First-principles data

Crystal	Symmetry	System	Functional	Remark	Result	lab value
Al2InB2As5	Cm	(010) face, 5.6 Å film	r2SCAN meta-GGA	-	ionization potential (IP) 5.29 eV	-
SnCu3	P6_3/mmc	(10-10) face, 4.8 Å film	r2SCAN meta-GGA	-	average nearest-neighbour interatomic distance 2.517 Å; z_max − z_min of the slab's atomic positions 3.130 Å; shortest interatomic distance 2.464 Å	-
ZnNiBe6	R-3m	(11-20) face, 7.3 Å film	HSE12	doubtful: it includes the strain energy of another functional's geometry	surface formation energy 1.82 J/m^2	-
Ag4TeSe3S2	Cm	-	DFT (PBEsol)	-	V/N 23.3 A^3/atom	-
Na2AgCl3	I4/mmm	(110) surface, 11.1 Å film	HSE06 hybrid DFT	-	surface formation energy 0.14 J/m^2	-
Co2Cu3	C2/m	-	r2SCAN+rVV10	-	net magnetization 0.70 μ_B/atom	-
mercury polonide	P3_121	-	r2SCAN meta-GGA	-	lowest q = 0 optical phonon frequency ν_opt (minus sign if imaginary) 19.57 cm^-1	-
Nb2TaC2	R-3m	-	r2SCAN meta-GGA	-	V/N 12.9 A^3/atom	-
Ga2CoIr	P4/mmm	(110) face, 6.3 Å film	r2SCAN+rVV10	-	net magnetization 0.37 μ_B/atom	-
K2RbCl3	Immm	-	TPSS	-	calculated band-gap energy 5.62 eV	-
Na3Sr2CaSb2Bi	Amm2	(010) surface, 7.0 Å film	vdW-DF2	doubtful: it includes the strain energy of another functional's geometry	surface formation energy 0.62 J/m^2	-
Sc2Pt2Ga	Immm	Si substituting for Ga, 1 in 6	r2SCAN+D3(BJ)-ATM+SOC	-	electronic DOS in a window of about ±0.4 eV centered on the Fermi energy 0.618 states/eV per atom	-
mercuric sulfide	Pmmn	(100) face, 8.4 Å film	sX-LDA	-	calculated band-gap energy 1.43 eV	bulk HgS (red HgS, P3121): band gap 2.1 eV
Co2NiCu3Al6	P1	Li substituting for Cu (site 2 of 3), 1 in 9	DFT (PBEsol)	-	electronic DOS in a window of about ±0.4 eV centered on the Fermi energy 0.369 states/eV per atom; degree of spin polarisation around EF -0.58 %; largest local spin magnetic moment μ_spin 0.072 μ_B	-
Ti3Mo3Ru7	R3m	W substituting for Mo (next to 4 Mo and 12 Ru), 1 in 12	r2SCAN-L	-	electronic DOS in a window of about ±0.4 eV centered on the Fermi energy 1.189 states/eV per atom	-
Y2Ni3	Cmce	(110) surface, 4.4 Å film	r2SCAN meta-GGA	-	average nearest-neighbour interatomic distance 2.448 Å; z_max − z_min of the slab's atomic positions 3.667 Å; shortest interatomic distance 2.284 Å	-
ordered Zr0.5Ti1.5C	P-3m1	-	HSE06 hybrid DFT	-	electronic DOS in a window of about ±0.4 eV centered on the Fermi energy 0.529 states/eV per atom	-
AlAu8	I4/mmm	(101) face, 10.8 Å film	DFT (PBEsol)	-	average nearest-neighbour interatomic distance 2.724 Å; z_max − z_min of the slab's atomic positions 9.400 Å; shortest interatomic distance 2.616 Å	-
TaOI2	C2/m	sheet, 2 layers	HISS	doubtful	directionally averaged hole effective mass (harmonic mean) 0.977 m_0	-
UPO4Cl	Cmcm	-	DFT (PBEsol)	-	E_f -2.50 eV atom⁻¹	-
SrCaIr2In8	Pmm2	-	DFT (PBEsol)	-	E_f -0.38 eV atom⁻¹	-
TiIr2	Cmmm	(100) surface, 7.7 Å film	HSE06 hybrid DFT	-	electronic DOS in a window of about ±0.2 eV centered on the Fermi energy 0.530 states/eV per atom	-
Sn8AuNiSb10	Cmmm	-	r2SCAN meta-GGA	-	V/N 27.3 A^3/atom	-
ZnCdLa2SbPO2	I2_12_12_1	-	EV93	-	calculated band-gap energy 0.92 eV	-